Computed values

Q: What does DFT-HSE06 give for a (100)-oriented film of ZnRuBaP (about 8 Å thick (on the ordered crystal's own axes), with Os for the outermost Ru)?
A: The calculated VBM–CBM gap is 0.0 eV.

Task: estimate the DFT-HSE06 result for NiNa2O3 (C2/m).
Answer: calculated VBM–CBM gap 2.6 eV

Q: What does DFT-HSE06 give for Al4LuLa3O12 (Im-3m)?
A: The calculated VBM–CBM gap is 4.8 eV.

Q: What does optB88-vdW give for a two-dimensional crystal of LaTe2S (Cmcm) (2 layers)?
A: The calculated VBM–CBM gap is 0.0 eV.